## heavily scandium-doped AlN (P63mc, 2.78% of the aluminum replaced, 1.3×10²¹ dopant atoms/cm³), periodically repeated neutral dopants, lattice constants fixed at the undoped r2SCAN values, no SOC
TASK on r2SCAN geometries results
remark: not checked against measurements
mean energy of the Sc d level in the conduction band (above the valence band edge): 6.24 eV
bottom of the Sc d level in the conduction band (above the valence band edge): 5.94 eV
top of the Sc d level in the conduction band (above the valence band edge): 6.73 eV
filling of the Sc d level in the conduction band: 0.0 %
share on Sc of the Sc d level in the conduction band: 74 %